Computed values

| Crystal | System | Theory | Remark | Result |
|---|---|---|---|---|
| CH3 adsorbed on Si-terminated NbSi2(10-12) precovered with 16.9 Nb per nm² | 1.53 nm² cell | r2SCAN+rVV10//rev-vdW-DF2 | the same calculation in rev-vdW-DF2 missed its lab check on clean surfaces; the surface itself rearranges; the layer rearranges into a lower form than its reference; an adsorbed state may be short-lived; the layer is metastable | surface binding energy of the adsorbate, E_b (negative if bound) -2.70 eV; adsorption energy penalty vs. the clean surface (positive = weaker binding) -0.18 eV |
| SiH2I2 adsorbed on the clean GaAs(110) surface | coverage 0.74 per nm², intact | HSE06-D3//r2SCAN+rVV10 | the same calculation in r2SCAN+rVV10 missed its lab check; at best metastable, as a reacted form is lower in r2SCAN+rVV10 | adsorption energy, negative when adsorption is favourable -1.21 eV |
| SiH4 adsorbed on Si-terminated TaSi2(10-12) precovered with 9.2 Cl per nm² | 1.53 nm² cell | rev-vdW-DF2 | this method missed its lab check on clean surfaces; the surface itself rearranges; an adsorbed state may be short-lived; the layer has a lower arrangement that the search missed; may include a further rebuilding of the surface; the layer is metastable | surface binding energy of the adsorbate, E_b (negative if bound) -0.21 eV |
| Ru(EtCp)(dmpd) adsorbed on Ru(10-15) precovered with 1.2 dmpd per nm² | 1.69 nm² cell, dmpd: 2,4-dimethylpentadienyl | rev-vdW-DF2 | this method missed its lab check on clean surfaces | surface binding energy of the adsorbate, E_b (negative if bound) -2.17 eV; adsorption energy penalty vs. the clean surface (positive = weaker binding) 1.96 eV |
| H2 adsorbed on bare Al(111) | coverage 0.91 per nm², intact | rev-vdW-DF2 | the same calculation in r2SCAN+rVV10 missed its lab check | adsorption energy, negative when adsorption is favourable -0.04 eV |
| SiMe3(NMe2) adsorbed on AlN(10-10), with one F on each top Al and one H on each top N | coverage 1.08 per nm², intact | ωB97M-V//r2SCAN+rVV10 | not checked against measurements | adsorption energy, negative when adsorption is favourable -0.69 eV |
| HCOOH on Mo(321) with 1.2 preadsorbed C6H6 per nm² | 1.67 nm² cell | rev-vdW-DF2 | this method missed its lab check on clean surfaces | surface binding energy of the adsorbate, E_b (negative if bound) -1.82 eV |
| Hf(NEtMe)4 adsorbed on bare Ti(0001) | coverage 0.64 per nm², intact | vdW-DF2 | the same calculation in r2SCAN+rVV10 missed its lab check; at best metastable, as a reacted form is lower in r2SCAN+rVV10 | adsorption energy, negative when adsorption is favourable -1.72 eV |
| Ni(acac)2 adsorbed on Ni/Si-terminated NiSi(111) precovered with 7.8 Ni per nm² | 1.54 nm² cell, acac: acetylacetonate | optB88-vdW//rev-vdW-DF2 | the same calculation in rev-vdW-DF2 missed its lab check on clean surfaces | surface binding energy of the adsorbate, E_b (negative if bound) -2.99 eV; adsorption energy penalty vs. the clean surface (positive = weaker binding) -0.33 eV |
| CH3NH2 on the Al/Cu-terminated (101) facet of the θ phase of CuAl2 | - | rev-vdW-DF2 | this method missed its lab check | surface binding energy of the adsorbate, E_b (negative if bound) -1.06 eV; E_f [CH4(g)/NH3(g)/H2(g) reference] -0.02 eV |
| Si(OEt)4 adsorbed on a free monolayer of WSe2 | coverage 0.66 per nm², intact | HSE06-D3//r2SCAN+rVV10 | not checked against measurements | adsorption energy, negative when adsorption is favourable -1.08 eV |
| SiHCl3 on CoSi2(111), Si-terminated, precovered with iPr-dad (0.7 nm⁻²) | 1.49 nm² cell, iPr-dad: 1,4-diisopropyl-1,4-diazabutadiene | rev-vdW-DF2 | this method missed its lab check on clean surfaces | surface binding energy of the adsorbate, E_b (negative if bound) -0.51 eV |
| SiH2Cl2_ad on the Si termination of tetragonal WSi2(112) already bearing O adatoms at an areal density of 14.5 nm⁻² | 1.24 nm² cell | optB88-vdW//rev-vdW-DF2 | the same calculation in rev-vdW-DF2 missed its lab check on clean surfaces; the surface itself rearranges; it may split as it lands; the layer has a lower arrangement that the search missed; may include a further rebuilding of the surface | surface binding energy of the adsorbate, E_b (negative if bound) -0.52 eV; adsorption energy penalty vs. the clean surface (positive = weaker binding) -0.06 eV |
| Hf(NMe2)4 adsorbed on bare monoclinic ZrO2(001) | coverage 0.93 per nm², intact | RPBE-D3//r2SCAN+rVV10 | not checked against measurements; partly dissociated, with a bond stretched by over 18%; the clean slab may have lower forms | adsorption energy, negative when adsorption is favourable -3.99 eV |
| CO adsorbed on Pt(111), with a quarter layer of O in fcc hollows (2×2) | coverage 0.94 per nm², intact | r2SCAN+rVV10 | not checked against measurements; at best metastable, as a reacted form is lower in r2SCAN+rVV10; a bond of the surface opens | adsorption energy, negative when adsorption is favourable -1.84 eV |
| Al(CH3CH(CH2)CH3)3 adsorbed on Al/Sc-terminated Al3Sc(111) precovered with 2.0 acac per nm² | 2.03 nm² cell, acac: acetylacetonate | optB88-vdW//rev-vdW-DF2 | the same calculation in rev-vdW-DF2 missed its lab check on clean surfaces | surface binding energy of the adsorbate, E_b (negative if bound) -1.29 eV |